Simulation summary

Compound & Space group & System & Theory & Remark & Result \\
\hline
rhombohedral Sr$_{4}$N$_{2}$HBr & R$\bar{3}$m, rhombohedral & - & TASK & doubtful & hole effective mass (harmonic mean over directions) 3.556 m_e \\
tetragonal CaScAl$_{6}$ & P4/mmm, tetragonal & (001) biaxial strain, ε = +3% & r2SCAN & - & unit cell dimension a 4.309 Å; cell parameter along the c axis 8.244 Å; theoretical density 2.679 g cm⁻³; ⟨d$_{NN}$⟩ 2.957 Å; shortest Sc–X distance (X in the first shell) 2.931 Å; d$_{max}$ from Sc to its first coordination shell 3.047 Å \\
orthorhombic CO$_{2}$ & Pbcn, orthorhombic & external pressure of 3 GPa & HSE06+D3 & - & electron effective mass 0.72 m_e \\
Ba6GaBiSb & P-6 & - & HSE12s & - & theoretical band gap 0.00 eV \\
orthorhombic Ru$_{2}$In$_{3}$Pb & Pmna, orthorhombic & - & HSE06 & doubtful: it includes the strain energy of another functional's geometry & enthalpy of formation -0.03 eV/atom \\
monoclinic Cs$_{4}$ZnCdSb$_{2}$H$_{2}$ & Pm, monoclinic & uniaxially strained by -0.5% along [001] & PBEsol0 & - & theoretical smallest direct gap 2.557 eV \\
Ni2MoTe6 & C2/m & - & PBEsol+DMFT & not the ground state & largest instantaneous d-shell magnetic moment 2.314 μ_B \\
orthorhombic SrAuGe$_{2}$ & Cmcm, orthorhombic & - & PET-MAD-S 1.6 (machine-learned potential) & - & lowest zone-center optical phonon frequency (negative if imaginary) 30.84 cm^-1 \\